DFT results

gaseous Ta(NEt)H3, name: (ethylimido)trihydridotantalum by B2GP-PLYP-D3(BJ)//ωB97X-D3(BJ) (remark: not checked against measurements) → vertical ionization energy 10.00 eV, adiabatic ionization energy 9.51 eV, vertical electron affinity 0.30 eV, adiabatic electron affinity 0.55 eV, anion vertical detachment energy 0.88 eV